* reaction Rh(acac)(CO)2* → Rh(CH3C(O)CHC(CH2)O)(CO)2* + H* on Rh(211) precovered with 1.7 acac per nm², 1.78 nm² cell, acac: acetylacetonate: harmonic transition-state theory on rev-vdW-DF2 (remark: this method missed its lab check on clean surfaces' barriers; may be too fast, as any rise to the separated fragments isn't counted) log10 of the forward rate constant in s⁻¹ (200 °C) 2.6, log10 of the forward rate constant in s⁻¹ (300 °C) 4.1, log10 of the forward rate constant in s⁻¹ (400 °C) 5.3
* reaction Ir(EtCp)(CO)2* → Ir(cyclo[C(CHCH3)CHCHCHCH])(CO)2* + H* on Ir(111) precovered with 7.4 O per nm², 1.61 nm² cell: harmonic transition-state theory on optB88-vdW//rev-vdW-DF2 (remark: the same calculation in rev-vdW-DF2 missed its lab check on clean surfaces' barriers; may be too fast, as any rise to the separated fragments isn't counted) log10 of the forward rate constant in s⁻¹ (200 °C) 4.0, log10 of the forward rate constant in s⁻¹ (300 °C) 5.5, log10 of the forward rate constant in s⁻¹ (400 °C) 6.6, log10 of the reaction probability per collision from the gas (300 °C, if the layer doesn't block it) 0.0
* the reaction CH3CH2I* → C2H5* + I* on Ru(0001) precovered with 2.9 PF3 per nm², 1.02 nm² cell: harmonic transition-state theory on r2SCAN+rVV10//rev-vdW-DF2 (remark: the same calculation in rev-vdW-DF2 missed its lab check on clean surfaces' barriers) log10 of the forward rate constant in s⁻¹ (200 °C) 8.7, log10 of the forward rate constant in s⁻¹ (300 °C) 9.4, log10 of the forward rate constant in s⁻¹ (400 °C) 9.8, log10 of the backward rate constant in s⁻¹ (300 °C, per site at unit coverages) -5.8
* surface reaction BHI2_ads → BHI_ads + I_ads on single-crystal Mo(111): harmonic transition-state theory on RPBE//rev-vdW-DF2 (remark: the saddle is mainly another motion than the bond's breaking; a reactant or product has no intact minimum; further bonds break past the saddle) log10 of the forward rate constant in s⁻¹ (200 °C) 12.0, log10 of the forward rate constant in s⁻¹ (300 °C) 12.1, log10 of the forward rate constant in s⁻¹ (400 °C) 12.1, log10 of the reaction probability per collision from the gas (300 °C) -2.5